Calculations on an interstitial C atom close to the interface between SiO2 and 4H-SiC(11-20) (4H-SiC side of interface 2, 0.7 Å deep, C_1Si_3 in the +2 state, C_1Si_3 in the -2 state) with HSE06 (remark: one site in one model; the defect moves or rebonds away from this site; this method missed its lab check) yield an isotropic C-13 hyperfine coupling of the atom with the most spin (charge state -1) of 115.2 MHz.